First-principles data

[r2SCAN-D4//ωB97X-D3(BJ)] gas-phase dissociative electron attachment e⁻ + YCl3(NHMe2) → YCl3⁻ + HNMe2 (remark: not checked against measurements): thermochemical threshold Eth(0 K) = 0.08 eV
[CCSD(T)//ωB97X-D3(BJ)] the gas-phase dissociative electron attachment e⁻ + AlMe2(OAc) → AlMe(OAc)⁻ + CH3 (remark: not checked against measurements): thermochemical threshold Eth(0 K) = 2.76 eV
[ωB97M-V//ωB97X-D3(BJ)] gas-phase dissociative ionization e⁻ + InH(OiPr) → InH + OiPr⁺ (rearranged) + 2 e⁻ (remark: not checked against measurements): thermochemical threshold Eth(0 K) = 7.43 eV
[ωB97M-V//ωB97X-D3(BJ)] the gas-phase dissociative ionization e⁻ + GaMe(OMe)2 → GaMe(OMe)⁺ + OCH3 + 2 e⁻ (remark: not checked against measurements): thermochemical threshold Eth(0 K) = 10.36 eV
[B2GP-PLYP-D3(BJ)//ωB97X-D3(BJ)] gas-phase negative ion formation via e⁻ + GaF3 → GaF2 + F⁻ (remark: not checked against measurements): thermochemical threshold Eth(0 K) = 1.78 eV
[B2GP-PLYP-D3(BJ)//ωB97X-D3(BJ)] gas-phase electron-impact dissociative ionization Co(CO)(NO)(PF3) + e⁻ → PF3⁺ + Co(CO)(NO) + 2e⁻ (remark: not checked against measurements): thermochemical threshold Eth(0 K) = 12.58 eV
[B2GP-PLYP-D3(BJ)//ωB97X-D3(BJ)] SiO(OH)⁻ formation by electron attachment to gas-phase SiOF(OH) with loss of a neutral fluorine atom (remark: not checked against measurements): thermochemical threshold Eth(0 K) = 3.77 eV
[B2GP-PLYP-D3(BJ)//ωB97X-D3(BJ)] gas-phase EI fragmentation pathway HNCO + e⁻ → [CO]⁺ + NH + 2e⁻, parent molecule: isocyanic acid (remark: this method's mean absolute error is over its lab check's limit): thermochemical threshold Eth(0 K) = 17.82 eV
[PBE0-D3(BJ)//ωB97X-D3(BJ)] gas-phase negative ion formation via e⁻ + HO2 → O2 + H⁻, parent molecule: hydroperoxyl radical (remark: not checked against measurements): thermochemical threshold Eth(0 K) = 1.34 eV
[B2GP-PLYP-D3(BJ)//ωB97X-D3(BJ)] the gas-phase ion-pair formation e⁻ + GeMe(NH2) → Ge(NH2)⁺ + CH3⁻ + e⁻ (remark: not checked against measurements): thermochemical threshold Eth(0 K) = 9.55 eV
[CCSD(T)//ωB97X-D3(BJ)] the gas-phase dissociative ionization e⁻ + SeCl(NMe2) → Se(NMe2) + Cl⁺ + 2 e⁻ (remark: not checked against measurements): thermochemical threshold Eth(0 K) = 15.45 eV
[B2GP-PLYP-D3(BJ)//ωB97X-D3(BJ)] gas-phase dissociative electron attachment e⁻ + IrCp(NCMe) → Ir(NCMe) + Cp⁻, NCMe: acetonitrile (remark: not checked against measurements): thermochemical threshold Eth(0 K) = 1.80 eV
[B2GP-PLYP-D3(BJ)//ωB97X-D3(BJ)] gas-phase ion-pair formation e⁻ + Htriaz → (CH3)2CHNHNNC(CH3)2⁺ + H⁻ + e⁻, parent molecule: 1,3-diisopropyltriazene (remark: not checked against measurements): thermochemical threshold Eth(0 K) = 8.69 eV
[CCSD(T)//ωB97X-D3(BJ)] the gas-phase dissociative ionization e⁻ + CaH2 → CaH⁺ + H + 2 e⁻ (remark: not checked against measurements): thermochemical threshold Eth(0 K) = 8.26 eV
[PBE0-D3(BJ)//ωB97X-D3(BJ)] ionizing collision of an electron with a free MoCl3I molecule producing MoCl3 + I⁺ + 2e (remark: not checked against measurements; includes a large, rough spin-orbit shift): thermochemical threshold Eth(0 K) = 12.56 eV
[CCSD(T)//ωB97X-D3(BJ)] gas-phase dissociative ionization e⁻ + AlH(OtBu) → Al(OtBu) + H⁺ + 2 e⁻ (remark: not checked against measurements): thermochemical threshold Eth(0 K) = 15.01 eV